{"formula": "(11-20) Sc2AlB2 surface", "sg": "#187", "xc": "DFT (r2SCAN)", "surface energy per unit area [J/m2]": 1.60}
{"formula": "scandium tellurate (Sc2TeO6)", "sg": "#150", "case": "(11-21) surface", "xc": "DFT (r2SCAN)", "surface energy per unit area [J/m2]": 1.31}
{"formula": "Y3CrO6", "sg": "R-3", "case": "(11-23) surface", "xc": "DFT (r2SCAN)", "remark": "may be polar", "surface energy per unit area [J/m2]": 1.43}
{"formula": "Y3Ge6N11", "sg": "P4bm", "case": "(110) surface", "xc": "DFT (r2SCAN)", "surface energy per unit area [J/m2]": 1.83}
{"formula": "(100) Rb2PtSb surface", "sg": "#63", "xc": "r²SCAN+rVV10", "surface energy per unit area [J/m2]": 0.17}
{"formula": "AcGe2", "sg": "I41/amd", "case": "(110) surface", "xc": "DFT (r2SCAN)", "surface energy per unit area [J/m2]": 0.67}
{"formula": "(20-21) Sc2RuAl3 surface", "sg": "#194", "xc": "r²SCAN+rVV10", "surface energy per unit area [J/m2]": 1.91}
{"formula": "(100) NaCuHfSe3 surface", "sg": "#62", "xc": "DFT (r2SCAN)", "surface energy per unit area [J/m2]": 0.26}